BLYP+U predicts that a slab cut parallel to the (110) plane of ZnS (slab thickness of about 10 Å) has a CBM depth below vacuum of 3.29 eV.
PBE+D3(BJ) gives a 2D sheet of ordered HfS$_{0.75}$Se$_{1.25}$ (space group Cm, no. 8) (1-layer slab) a CBM depth below vacuum of 5.02 eV.
optB88-vdW predicts that the (10$\bar{1}$1) surface of Li$_2$HfN$_2$ (space group P$\bar{3}$m1, no. 164) (film 10.0 angstroms in thickness) has a CBM depth below vacuum of 2.54 eV.
DFT-PBE predicts that a slab cut parallel to the (11$\bar{2}$0) plane of AlBN$_2$ (approximately 7 Å thick, indexed in the ordered unit cell, with Ga on the outermost Al sites) has a CBM depth below vacuum of 3.10 eV.
DFT-PBEsol predicts that a 2D sheet of Sn2SeSO8 (remark: doubtful) has a CBM depth below vacuum of 4.29 eV.
DFT (r2SCAN) predicts that the (0 0 1) surface of MgHf$_2$O$_5$ (space group Cmcm, no. 63) (film 15.5 angstroms in thickness) has a CBM depth below vacuum of 1.43 eV.
PBE0@PBE gives a 2D sheet of Sb$_2$Se$_2$Te (space group R3m, no. 160) (1-layer slab) (remark: doubtful) a CBM depth below vacuum of 4.36 eV.
PBE+D3 gives a 2D sheet of Sb$_2$Te$_3$ a CBM depth below vacuum of 4.13 eV.